Computed values

* Fe3Ni (R-3m, No. 166), V_Ni⁰, 32 atoms/cell: mBEEF density of states within about 0.4 eV of the Fermi level 0.670 states/eV per atom, spin polarisation near the Fermi level -58.36 %, net spin moment of the cell 71.81 μB, largest spin moment on one atom 2.827 μB
* BaIn2O4 (I4_1/amd, No. 141), F_O, 1-in-16 replacement: r2SCAN substitution energy -0.43 eV
* Ba2IrGaN (P4/mmm): PBEsol elastic constant C33 324.4 GPa, elastic constant C44 22.91 GPa, Poisson's ratio (Hill average) 0.345
* CdGaSbTe (R3m, No. 160), Sn_Ga, 1-in-7 replacement: PBEsol (remark: doubtful) substitution energy 0.72 eV
* CuRh2Zr (Fm-3m, No. 225), Ni_Cu, 1-in-8 replacement: SevenNet-0 (machine-learned potential) substitution energy 0.08 eV
* Br6CdMn2 (C2/m, No. 12): TM net moment 1.11 μB/atom
* Mo2NbTa8Ti (P-1, No. 2): PBEsol density of states within about 0.4 eV of the Fermi level 1.115 states/eV per atom, shear modulus (Hill average) 65.90 GPa, Young's modulus (Hill average) 178.6 GPa, highest zone-centre vibration of the computed cell 225.3 cm⁻¹, energy of mixing from NbTa4Mo and TiTa4Mo in the C2/m structure 1.332 meV/atom, Poisson's ratio (Hill average) 0.355
* ScTi2Ru3 (P4/mmm), neutral Ti-on-Ru antisite (next to 6 Ru, 4 Sc and 4 Ti), 54-atom cell: OFR2 density of states within about 0.4 eV of the Fermi level 0.471 states/eV per atom
* vacancy-ordered double perovskite Br6K2Ru, Ru_Br⁰, 36 atoms/cell: PBEsol (remark: doubtful: the cell, or its vacuum, may be too small for this result) spin polarisation near the Fermi level -45.62 %, net spin moment of the cell 4.109 μB
* BiLa2Te (I4_1/amd, No. 141): PBEsol volume 34.0 Å³/atom
* As2SbTe6Tl3 (C2/m, No. 12): rSCAN mean electron mass 0.10 m_e
* MoCo2Al (P4/mmm): HSE06 density of states within about 0.2 eV of the Fermi level 0.236 states/eV per atom, mean Fermi velocity 7.613 10⁵ m/s
* Ag3Au8In2 (Cmmm, No. 65): r2SCAN lattice constant a 7.813 Å, lattice constant b 16.95 Å, lattice constant c 3.933 Å
* (001) Ba2HfO4 surface (I4/mmm, No. 139), 20.0 Å slab: PBEsol mean distance to the nearest neighbour 2.256 Å, distance between the film's outermost nuclei 17.55 Å, shortest distance between two atoms 2.053 Å
* HgBi2 (P-3m1), (10-10) surface, 7.8 Å film: rVV10 (remark: doubtful: it includes the strain energy of another functional's geometry) surface energy 0.58 J/m2
* AgAl4Ge2La (R-3m, No. 166): PBEsol lattice constant a 4.239 Å, lattice constant c 31.69 Å, density 5.051 g/cm³, mean distance to the nearest neighbour 2.641 Å, shortest distance between two atoms 2.575 Å
* Ga3BiSb2Se6Te3 (P31m): rev-vdW-DF2 energy of formation -0.27 eV/atom
* (100) AsScY surface (P4/nmm, No. 129), 8.1 Å slab: PBEsol density of states within about 0.2 eV of the Fermi level 1.107 states/eV per atom
* (11-20) Cu2P2Sn surface (P-3m1, No. 164), 7.6 Å slab: r2SCAN density of states within about 0.2 eV of the Fermi level 0.460 states/eV per atom
* Ag3Cs3P2 (R-3m, No. 166): HSE06 bulk modulus 20 GPa
* FNbO3Rb2, (100) slab, slab thickness of about 10 Å: r2SCAN calculated smallest direct gap 1.401 eV
* CsH3Na2 (Immm, No. 71), Ca_Na, 1-in-18 replacement: r2SCAN lattice constant a 4.214 Å, lattice constant b 4.736 Å, lattice constant c 11.96 Å, mean distance from the doped site to its 5 nearest neighbours 2.280 Å, change in volume per atom 1.565 %
* Cs4O4Ru (I4/m, No. 87): r2SCAN (remark: not the ground state; doubtful) hole mass (harmonic mean over directions) 3.070 m_e
* NbPtB (Cmcm), Ga substituting for B, 1 in 10: r2SCAN lattice constant a 3.466 Å, lattice constant b 14.01 Å, lattice constant c 3.218 Å, mean distance from the doped site to its 2 nearest neighbours 2.048 Å, change in volume per atom 2.787 %
* Ca3Zn4 (C2/m, No. 12), In_Zn (8-fold site), 1-in-20 replacement: r2SCAN+SOC (remark: doubtful: it includes the strain energy of another functional's geometry) substitution energy -0.57 eV
* GeLa6Te5 (C2/m, No. 12), Cl_Te (site 3 of 3), 1-in-15 replacement: HSE06 density of states within about 0.4 eV of the Fermi level 0.434 states/eV per atom
* SnBi2Sb (C2/m): PBEsol volume 30.9 Å³/atom
* ZrTi2GeO8 (Cmm2), (010) surface, 9.9 Å film: HSE06 calculated band gap 2.69 eV
* CuNi4 (C2/m, No. 12): PBEsol (remark: doubtful: it relaxed to a cell whose proportions differ from the given one's by over 8%) net moment 0.42 μB/atom
* BaAu11Zn (P-1), neutral N interstitial, 26-atom cell, from the pure elements: HSE06 (remark: doubtful: it includes the strain energy of another functional's geometry) defect formation energy 3.06 eV
* Cs2F5MoO (I4mm, No. 107): SevenNet-l3i5+D3(BJ) (machine-learned potential) lowest optical phonon at the zone centre (negative if imaginary) 36.82 cm⁻¹
* C2GaGeZr4 (P-6m2, No. 187), Zr_i⁰, 32-atom simulation cell, with respect to the elemental phases: MACE-MPA-0 (machine-learned potential) defect formation energy 0.64 eV